DFT results

K₂LiScI₂Br₄ in I4/m by HSE (remark: doubtful: it includes the strain energy of another functional's geometry) => energy of mixing from K2LiScBr6 and K2LiScI6 in the I4/m structure 0.620 meV/atom